| crystal | symmetry | method | modulus of rigidity [GPa] | tensile modulus [GPa] |
|---|---|---|---|---|
| MoPd | Pmma | DFT-r2SCAN | 101 | 266 |
| Cs2K2OCl2 | I4/mmm | r²SCAN+rVV10 | 5 | 15 |
| Ti8C4O3 | C2/m | DFT-r2SCAN | 144 | 355 |
| Y3Te4 | I4/mmm | DFT-r2SCAN | 32 | 79 |
| Nd3Ni4Si4 | Immm | DFT-r2SCAN | 62 | 157 |
| NiSnP | Pbca | DFT-r2SCAN | 72 | 178 |
| HoAgTe2 | P-421m | DFT-r2SCAN | 23 | 59 |
| MgP4O6Cl10 | P-1 | r²SCAN+rVV10 | 5 | 12 |
| Cu2ZnSiTe2S2 | C2 | DFT-r2SCAN | 30 | 79 |
| BaCe2O4 | Pnma | DFT-r2SCAN | 45 | 117 |
| ZrMoAl | Cmcm | DFT-r2SCAN | 75 | 193 |
| La3VSi6O18 | P1 | DFT-r2SCAN | 33 | 86 |
| Zr3Pd4 | R-3 | r²SCAN+rVV10 | 33 | 92 |
| Ca12Al14O33 | I-4 | DFT-r2SCAN | 54 | 138 |
| Sc4In2N | I4/mmm | r²SCAN+rVV10 | 28 | 77 |
| La3IrPt | R3 | DFT-r2SCAN | 10 | 28 |
| SrCu5Ga7 | Imm2 | DFT-r2SCAN | 54 | 136 |
| ordered V3As0.2P12.8 | C2 | DFT-r2SCAN | 57 | 138 |
| HfIr3 | Pm-3m | DFT-r2SCAN | 167 | 423 |
| Mg3MnTe4 | Pmn21 | r²SCAN+rVV10 | 12 | 34 |
| Rh6CuIn5 | Cmmm | DFT-r2SCAN | 75 | 196 |
| V6CrGe | Pm-3 | DFT-r2SCAN | 101 | 255 |
| SiSe | Pnma | r²SCAN+rVV10 | 18 | 42 |
| Heusler ScNi2Ga | - | r²SCAN+rVV10 | 59 | 157 |
| Zr3As | P42/n | r²SCAN+rVV10 | 64 | 165 |
| Rh3Te4 | C2/m | DFT-r2SCAN | 40 | 104 |
| Mn6RhPt | P4/mmm | DFT-r2SCAN | 77 | 192 |
| GeIrO4 | Cmmm | DFT-r2SCAN | 116 | 303 |
| LiSr2NiN2 | P42/mnm | DFT-r2SCAN | 35 | 89 |
| Ti4InN2 | Cmcm | DFT-r2SCAN | 106 | 265 |
| Ta4Nb3 | R-3m | DFT-r2SCAN | 53 | 145 |
| Sr2ZnUO6 | P21/c | DFT-r2SCAN | 46 | 122 |